Simulation summary

Formula, Symmetry, Functional, Hole band mass in a direction inclined at 2° to [100] [m₀], Hole effective mass at 36° from [011] [m₀], Hole effective mass at 20° from [1−11] [m₀]
Ca5TiSn4(BO3)10, No. 2, DFT (r2SCAN), 3.4, 13, 23